Computed values

| Compound | Space group | System | Functional | Remark | Calculated bandgap [eV] | experimental value |
|---|---|---|---|---|---|---|
| CdLaCuAsP | Cm, no. 8 | - | HSEsol | - | 0.5 | - |
| Ca4Ni4Al | C2/m, no. 12 | biaxial ε_∥ = +0.75%, (010) plane | HISS | - | 0.0 | - |
| monoclinic wolframite-type cupric tungstate | - | - | HSE06 | not the ground state | 3.1 | CuWO4 (phase not stated): band gap = 2.3 eV (approximate, n-type) |
| carbon dioxide-III | - | - | PBEsol+D3(BJ) | - | 6.6 | - |
| MgCd3TeSe3 | R3m, no. 160 | - | HSE06 | - | 1.8 | - |
| CdHg3Ge2Si2P8 | C2, no. 5 | at the lattice parameters of CdHg3Sn2Si2P8 | r²SCAN | - | 0.0 | - |
| In2Te | Cmcm | at 1 GPa | r²SCAN | - | 0.0 | - |
| InGaMgO4 | R3m, no. 160 | biaxial ε_∥ = +0.8%, (0001) plane | revTPSS | - | 2.0 | - |
| MgCdHg4S6 | Cm, no. 8 | under uniaxial strain of +0.8% in the [100] direction | HSE06 | - | 1.4 | - |
| AgAu3Bi4O8 | R-3m | - | HSE06 | - | 1.6 | - |
| ZnAl4As4S | R3m, no. 160 | biaxial ε_∥ = -1.2%, (0001) plane | GW (G0W0 from r2SCAN) | - | 2.1 | - |
| YInTa2O8 | P2, no. 3 | - | HSE06 | - | 5.2 | - |